DFT results

| formula | case | functional | remark | result |
|---|---|---|---|---|
| B–In pair (neutral atoms, isolated) | lowest electronic state found, relative to the separated-atom limit | scalar-relativistic MP2 | not checked against measurements | pair interaction energy at an interatomic distance of 0.125 Å 11137.1 eV; pair interaction energy at an interatomic distance of 0.15 Å 8112.6 eV; pair interaction energy at an interatomic distance of 0.2 Å 4797.6 eV; pair interaction energy at an interatomic distance of 0.25 Å 3026.9 eV; pair interaction energy at an interatomic distance of 0.3 Å 1988.5 eV; pair interaction energy at an interatomic distance of 0.35 Å 1361.3 eV |
| Rb–Hf pair (neutral atoms, isolated) | lowest electronic state found, relative to the separated-atom limit | scalar-relativistic MP2 | not checked against measurements | pair interaction energy at an interatomic distance of 1 Å 220.1 eV |
| an isolated pair of neutral Fe and Tc atoms | lowest electronic state found, relative to the separate atoms | scalar-relativistic LDA | not checked against measurements | pair interaction energy at an interatomic distance of 1.2 Å 28.23 eV; pair interaction energy at an interatomic distance of 1.3 Å 13.32 eV; pair interaction energy at an interatomic distance of 1.4 Å 4.653 eV; pair interaction energy at an interatomic distance of 1.5 Å -0.113 eV; pair interaction energy at an interatomic distance of 1.6 Å -2.559 eV; pair interaction energy at an interatomic distance of 1.8 Å -4.213 eV |
| Be–Si pair (neutral atoms, isolated) | lowest electronic state found, relative to the separated-atom limit | scalar-relativistic LDA | not checked against measurements | pair interaction energy at an interatomic distance of 0.25 Å 926.5 eV; pair interaction energy at an interatomic distance of 0.3 Å 655.0 eV; pair interaction energy at an interatomic distance of 0.35 Å 471.5 eV; pair interaction energy at an interatomic distance of 0.4 Å 343.5 eV; pair interaction energy at an interatomic distance of 0.45 Å 253.2 eV; pair interaction energy at an interatomic distance of 0.5 Å 189.1 eV |
| an isolated pair of neutral As and Ag atoms | lowest electronic state found, relative to the separate atoms | scalar-relativistic ωB97M-V | not checked against measurements | pair interaction energy at an interatomic distance of 1.4 Å 26.48 eV; pair interaction energy at an interatomic distance of 1.5 Å 16.38 eV; pair interaction energy at an interatomic distance of 1.6 Å 9.852 eV; pair interaction energy at an interatomic distance of 1.8 Å 2.821 eV; pair interaction energy at an interatomic distance of 2 Å -0.142 eV; pair interaction energy at an interatomic distance of 2.2 Å -1.293 eV |
| Ar–Se pair (neutral atoms, isolated) | lowest electronic state found, relative to the separated-atom limit | scalar-relativistic CCSD(T) | not checked against measurements | pair interaction energy at an interatomic distance of 0.9 Å 173.3 eV; pair interaction energy at an interatomic distance of 1 Å 115.8 eV; pair interaction energy at an interatomic distance of 1.1 Å 76.55 eV; pair interaction energy at an interatomic distance of 1.2 Å 50.23 eV; pair interaction energy at an interatomic distance of 1.3 Å 32.88 eV; pair interaction energy at an interatomic distance of 1.4 Å 21.57 eV |
| B–Pd pair (neutral atoms, isolated) | lowest electronic state found, relative to the separated-atom limit | scalar-relativistic MP2 | not checked against measurements | pair interaction energy at an interatomic distance of 1 Å 27.89 eV; pair interaction energy at an interatomic distance of 1.1 Å 14.34 eV; pair interaction energy at an interatomic distance of 1.2 Å 6.308 eV; pair interaction energy at an interatomic distance of 1.3 Å 1.458 eV; pair interaction energy at an interatomic distance of 1.4 Å -1.478 eV; pair interaction energy at an interatomic distance of 1.5 Å -3.204 eV |
| Zn–La pair (neutral atoms, isolated) | lowest electronic state found, relative to the separated-atom limit | scalar-relativistic PBE0 | not checked against measurements | pair interaction energy at an interatomic distance of 0.7 Å 769.2 eV; pair interaction energy at an interatomic distance of 0.8 Å 457.2 eV; pair interaction energy at an interatomic distance of 0.9 Å 275.1 eV; pair interaction energy at an interatomic distance of 1 Å 171.0 eV; pair interaction energy at an interatomic distance of 1.1 Å 110.4 eV; pair interaction energy at an interatomic distance of 1.2 Å 73.33 eV |
| Y–Au pair (neutral atoms, isolated) | lowest electronic state found, relative to the separated-atom limit | scalar-relativistic ωB97M-V | not checked against measurements | pair interaction energy at an interatomic distance of 1.4 Å 41.17 eV; pair interaction energy at an interatomic distance of 1.5 Å 26.37 eV; pair interaction energy at an interatomic distance of 1.6 Å 16.67 eV; pair interaction energy at an interatomic distance of 1.8 Å 5.867 eV; pair interaction energy at an interatomic distance of 2 Å 0.812 eV; pair interaction energy at an interatomic distance of 2.2 Å -1.513 eV |
| Ge–Xe pair (neutral atoms, isolated) | lowest electronic state found, relative to the separated-atom limit | scalar-relativistic r2SCAN | not checked against measurements | pair interaction energy at an interatomic distance of 2.2 Å 1.935 eV; pair interaction energy at an interatomic distance of 2.4 Å 0.695 eV; pair interaction energy at an interatomic distance of 2.6 Å 0.136 eV; pair interaction energy at an interatomic distance of 2.8 Å -0.088 eV; pair interaction energy at an interatomic distance of 3 Å -0.155 eV |
| V–Ba pair (neutral atoms, isolated) | lowest electronic state found, relative to the separated-atom limit | scalar-relativistic ωB97M-V | not checked against measurements | pair interaction energy at an interatomic distance of 1.3 Å 48.39 eV; pair interaction energy at an interatomic distance of 1.4 Å 32.02 eV; pair interaction energy at an interatomic distance of 1.5 Å 21.18 eV; pair interaction energy at an interatomic distance of 1.6 Å 13.93 eV; pair interaction energy at an interatomic distance of 1.8 Å 5.885 eV; pair interaction energy at an interatomic distance of 2 Å 2.257 eV |
| Sc–Zr pair (neutral atoms, isolated) | lowest electronic state found, relative to the separated-atom limit | scalar-relativistic MP2 | not checked against measurements | pair interaction energy at an interatomic distance of 0.4 Å 2794.4 eV; pair interaction energy at an interatomic distance of 0.45 Å 1991.6 eV; pair interaction energy at an interatomic distance of 0.5 Å 1467.5 eV; pair interaction energy at an interatomic distance of 0.6 Å 848.5 eV; pair interaction energy at an interatomic distance of 0.7 Å 514.5 eV; pair interaction energy at an interatomic distance of 0.8 Å 315.0 eV |
| Cr–Ru pair (neutral atoms, isolated) | lowest electronic state found, relative to the separated-atom limit | scalar-relativistic ωB97M-V | not checked against measurements | pair interaction energy at an interatomic distance of 0.6 Å 972.0 eV; pair interaction energy at an interatomic distance of 0.7 Å 529.6 eV; pair interaction energy at an interatomic distance of 0.8 Å 294.4 eV; pair interaction energy at an interatomic distance of 0.9 Å 169.3 eV; pair interaction energy at an interatomic distance of 1 Å 99.12 eV; pair interaction energy at an interatomic distance of 1.1 Å 57.78 eV |
| an isolated pair of neutral Co and La atoms | lowest electronic state found, relative to the separate atoms | scalar-relativistic LDA | not checked against measurements | pair interaction energy at an interatomic distance of 1.3 Å 21.06 eV; pair interaction energy at an interatomic distance of 1.4 Å 9.115 eV; pair interaction energy at an interatomic distance of 1.5 Å 1.817 eV; pair interaction energy at an interatomic distance of 1.6 Å -2.513 eV; pair interaction energy at an interatomic distance of 1.8 Å -6.155 eV; pair interaction energy at an interatomic distance of 2 Å -6.654 eV |
| an isolated pair of neutral S and Te atoms | lowest electronic state found, relative to the separate atoms | scalar-relativistic r2SCAN | not checked against measurements; the basis may hold a barely bound electron too tightly | pair interaction energy at an interatomic distance of 0.4 Å 2797.0 eV |
| Os–Pt pair (neutral atoms, isolated) | lowest electronic state found, relative to the separated-atom limit | scalar-relativistic r2SCAN | not checked against measurements; lacks spin-orbit coupling, which matters here | pair interaction energy at an interatomic distance of 1.8 Å 1.533 eV; pair interaction energy at an interatomic distance of 2 Å -2.845 eV; pair interaction energy at an interatomic distance of 2.2 Å -3.967 eV |